With HSE06, we obtain for the (100) surface of CsLi2Sb (Pmmn) (9.5 Å film) a mean nearest-neighbour distance of 2.920 Å, a distance between the top and bottom atomic planes of the slab of 7.736 Å and a minimum atomic pair distance r_min of 2.618 Å.
With r2SCAN, we obtain for the (100) surface of tetragonal MnGaGe (manganese gallium germanide) (I4/mmm) (7.8 Å film) an E_surf of 1.03 J/m^2.
Calculations on In2GaAl5N8 (Cm) with GW (G0W0@PBE) yield a calculated widest band gap in the vicinity of the Fermi level of 2.964 eV and a calculated HOMO-LUMO energy gap ΔE_HL of 2.964 eV.
With TM, we obtain for the (110) surface of cubic Sc-Ni compound ScNi (Pm3̄m) (4.4 Å film) a density of states within about 0.2 eV of the Fermi energy of 0.810 states/eV per atom.
Calculations on a neutral Cr-on-Mg antisite in Mg2Cr3GaS8 (R-3m) (28-atom cell) with r2SCAN (remark: not the ground state) yield an average outward relaxation of the first-neighbor shell around the defect of -0.041 Å and a maximum atomic displacement in the host lattice of 0.043 Å.
With PBEsol0, we obtain for a Hf substitutional on Ta in orthorhombic TaO₂F (Imma) (1 in 8) (remark: doubtful) a total magnetization of the cell of 1 Bohr magnetons.
With r2SCAN, we obtain for tetragonal ScCoFeSi₂ (scandium cobalt iron silicide) (I4̄m2) a density of states within about 0.4 eV of the Fermi energy of 0.534 states/eV per atom.
Calculations on orthorhombic Ag₂Ga₂Te₃Se (Fmm2) with N12 yield an atomic volume of 28.8 Å³ per atom.
Calculations on the (11-20) surface of Mg2Zn3STe4 (R3m) (8.6 Å film) with HSE06 yield an ionization energy of 5.90 eV.
Calculations on the (112̄0) surface of rhombohedral Pt-Cu compound Pt₃Cu₄ (R3m) (5.3 Å film) with HSE06 yield a calculated band gap E_g of 0.00 eV.
With LDA, we obtain for a neutral S vacancy (site 7 of 7) in WMo3S7Te (Pm) (24-atom cell, from the pure elements) (remark: doubtful: it includes the strain energy of another functional's geometry) a formation enthalpy of 3.99 eV.
Calculations on the (101̄0) surface of hexagonal Mg-Pd-Ga compound Mg₂PdGa₃ (P6₃/mmc) (13.6 Å film) with GAM yield a density of states within about 0.2 eV of the Fermi energy of 0.267 states/eV per atom.